r2SCAN run on AuCa2Ni (Amm2, orthorhombic) finished: field gradient Vzz (Au) = 17.0 ×10²¹ V/m², field gradient's asymmetry (Au) = 0.70
r2SCAN run on AuGdIn (P-62m, hexagonal) finished: magnetic moment = 0.00 μB/atom